Q: What does optB88-vdW give for Mo1 Re1 in No. 166 (at 16 GPa) (remark: doubtful: it includes the strain energy of another functional's geometry)?
A: The ΔH relative to P3m1 is -4.86 meV per atom.

Task: estimate the Stillinger-Weber (force field) result for ordered ZnS0.5Se0.5 in No. 160 (at 3 GPa).
Answer: ΔH relative to P3m1 4.15 meV per atom

Task: estimate the PET-OMAD-S (machine-learned potential) result for CuAsO2 in Immm (at 4 GPa).
Answer: ΔH relative to P3m1 -131.4 meV per atom

Task: estimate the DFT (PBEsol) result for B1 N2 Sc1 in No. 33 (at 5 GPa).
Answer: ΔH relative to P3m1 -501.4 meV per atom